DFT results

* Na<sub>5</sub>YbNbP<sub>4</sub> (Cc): r2SCAN meta-GGA cell volume per atom 23.7 Å^3/atom
* NiPd<sub>6</sub>Al<sub>2</sub> (Fmmm): r2SCAN meta-GGA cell volume per atom 14.1 Å^3/atom
* Zn<sub>2</sub>MnAl<sub>3</sub>S<sub>8</sub> (R-3m): r2SCAN meta-GGA cell volume per atom 18.1 Å^3/atom
* K<sub>3</sub>Sc<sub>2</sub>PuS<sub>6</sub> (C2/m): r2SCAN meta-GGA cell volume per atom 24.5 Å^3/atom
* NaTlTcBr<sub>6</sub> (P-31c): r²SCAN+rVV10 cell volume per atom 32.4 Å^3/atom
* Mg<sub>2</sub>Pt<sub>2</sub>In (P4/mbm): r2SCAN meta-GGA cell volume per atom 17.5 Å^3/atom
* BaSb(PO4)2 (P-3): r2SCAN meta-GGA cell volume per atom 14.1 Å^3/atom
* F1 O3 S1 Tl1 (Pnma): r2SCAN meta-GGA cell volume per atom 16.2 Å^3/atom